Calculated properties

When a dilute As solute in Ti4C3 [C2/m] is calculated with r2SCAN, the ΔH_sol(As) is -0.16 eV, the solution energy of As at the solubility limit is 2.28 eV and the ΔV per As atom is 14.5 Å^3.

We ran r2SCAN on a dilute As solute in Hf2GaN [P63/mmc] and found that its ΔH_sol(As) is -0.99 eV, its solution energy of As at the solubility limit is 0.68 eV and its ΔV per As atom is -1.8 Å^3.

We ran r2SCAN on a dilute As solute in Co6AlSi [P4/mmm] and found that its ΔH_sol(As) is -0.08 eV, its solution energy of As at the solubility limit is 0.34 eV and its ΔV per As atom is 1.2 Å^3.

We ran r2SCAN on a dilute As solute in Ti3B4 [Immm] and found that its ΔH_sol(As) is -0.04 eV, its solution energy of As at the solubility limit is 2.44 eV and its ΔV per As atom is 9.7 Å^3.